{"formula": "ordered In0.75Ga0.25P", "sg": "P3m1", "xc": "r2SCAN", "softest optical mode frequency at q = 0 (negative if unstable) [cm⁻¹]": 47.13, "direction-averaged lattice contribution to the thermal conductivity at room temperature [W/(m K)]": 38.46, "basal-plane (⊥ c) lattice thermal conductivity at room temperature [W/(m K)]": 40.19, "lattice contribution to the c-axis thermal conductivity at room temperature [W/(m K)]": 35.00, "average κ_L at room temperature (isotopically pure) [W/(m K)]": 38.92}
{"formula": "CaHOF", "sg": "R3m", "case": "+1.6% biaxial strain in the (0001) plane", "xc": "HSE06", "theoretical minimum direct energy gap [eV]": 6.624, "strain energy per atom [meV/atom]": 2.845, "avg. in-plane stress (+ = tension) [GPa]": 1.996}
{"formula": "HfSH2", "sg": "R3m", "xc": "mBEEF", "cell volume per atom [Å^3/atom]": 10.8}
{"formula": "LaFI2", "sg": "P63/mmc", "xc": "OFR2", "directional harmonic mean hole mass ⟨1/m_h*⟩⁻¹ [m_e]": 0.823}